First-principles data

| crystal | space group | method | result |
|---|---|---|---|
| trigonal HgI6PaSn | P-31c | r2SCAN+rVV10 | barycentre of the filled part of the Sn 5s band referenced to the valence band edge E_v -6.07 eV; tin 5p occupation number per atom 1.7; iodine 5p occupation number per atom 5.2; barycentre of the filled part of the I 5p band referenced to the valence band edge E_v -2.77 eV |
| monoclinic AgCuSb2Se4 | C2 | HSE06 | theoretical lowest direct bandgap 0.93 eV; theoretical E_gap with SO coupling 0.25 eV; theoretical min. direct gap (incl. SOC) 0.81 eV |
| trigonal Br6KSnY | P-31c | r2SCAN+rVV10 shifted to the HSE06 gap | direct optical absorption onset E_onset at 1 μm⁻¹ 4.45 eV; theoretical offset of the absorption onset above the band gap 0.08 eV; direct optical absorption onset E_onset at 10 μm⁻¹ 4.45 eV; α_direct at λ = 589 nm 0.00 per μm; ideal solar conversion efficiency of a 0.5 micron thick PV cell without phonon-assisted absorption 0.0 % |
| cubic ordered VW0.5Mo0.5 | Fm-3m | r2SCAN | Bader volume averaged over V sites 10.4 Å^3; Bader volume averaged over W sites 19.5 Å^3; Bader volume averaged over Mo sites 17.1 Å^3 |